Simulation summary

Crystal  Symmetry  Theory  ΔE_f [eV/atom]
rhombohedral InGaAl3As5  R3m  r²SCAN+rVV10  -0.51